First-principles data

Compound; Symmetry; Case; Functional; Remark; Result
cubic Zr3Al; No. 221; vacant Al site (Va_Al); r²SCAN + dilute-defect thermodynamics with r²SCAN vibrations; this method missed its lab check on diffusion in compounds; "log10 of the equilibrium defect concentration per lattice site at 400 °C in the stoichiometric crystal -18.2; log10 of the equilibrium defect concentration per lattice site at 400 °C with 0.2 at.% excess Al -20.5; log10 of the equilibrium defect concentration per lattice site at 400 °C with 0.2 at.% excess Zr -16.0"
gas-phase protolysis Ru(C2H5)Cp(CO)2 + HI → Ru(C2H5)I(CO)2 + CpH; -; -; ωB97M-V//ωB97X-D3(BJ); this method missed its lab check on transition metals' reaction enthalpies; "ΔH of reaction at 298 K 82.8 kJ mol⁻¹; reaction Gibbs energy ΔrG at 100 °C and 1 bar 68.2 kJ mol⁻¹; reaction Gibbs energy ΔrG at 200 °C and 1 bar 64.4 kJ mol⁻¹; reaction Gibbs energy ΔrG at 300 °C and 1 bar 60.7 kJ mol⁻¹; reaction Gibbs energy ΔrG at 400 °C and 1 bar 57.1 kJ mol⁻¹"
wurtzite CdSe; P63mc; interstitial Ni; DD-RSH-CAM; "a lower state may be missing; this method missed its lab check on levels"; zero-phonon transition energy for hole capture by the q = +1 defect 1.59 eV
Yb-doped wurtzite AlN with Yb on 8.33% of cation sites; -; stress-free, one quasi-random Al44Yb4N48 cell, single domain; GGA-PBEsol; not checked against measurements; "elastic constant C11 340 GPa; elastic constant C12 138 GPa; elastic constant C13 116 GPa; elastic constant C33 302 GPa; elastic constant C44 102 GPa"
orthorhombic IrSi; No. 62; jump of one host Si atom into a neighboring Si vacancy, 3.61 Å jump with fractional vector 0.14, -0.5, -0.5; LAK + a wind-force scattering model; "the same calculation in r2SCAN missed its lab check; the crystal distorts easily, so it may depend on the cell; may depend on the cell's size; its sign is often wrong in transition metals"; K (= Z*w·ρ, j ∥ jump direction, negative along the electron flow) 327 uOhm cm
neutral Li atom interacting with a neutral Cl atom in vacuum; -; lowest electronic state found, relative to the separate atoms; scalar-relativistic ωB97M-V; not checked against measurements; "interatomic potential at 0.6 Å 97.11 eV; interatomic potential at 0.7 Å 61.32 eV; interatomic potential at 0.8 Å 41.60 eV; interatomic potential at 0.9 Å 29.05 eV; interatomic potential at 1 Å 19.41 eV; interatomic potential at 1.1 Å 11.86 eV"
free-standing pristine monolayer 1T-ZrS2; -; -; HSE06+rVV10 on r²SCAN+rVV10 geometries; -; "HOMO level (vacuum level = 0) -7.12 eV; lowest unoccupied level relative to vacuum -5.12 eV"
the aqueous reaction HF + P(O)(OH)2(OB(OH)2) → H3PO4 + BF(OH)2; -; undissociated molecules at 1 mol/L in pure water, no explicit solvent; ωB97M-V/C-PCM//B3LYP-D4; ωB97M-V favors borates' fluorination far too much, to judge by measurements; reaction free energy at 25 °C -28.8 kJ mol⁻¹